{"formula": "Zn2ZrTiO6", "sg": "R3", "xc": "SevenNet-0 (machine-learned potential)", "bulk modulus [GPa]": 92}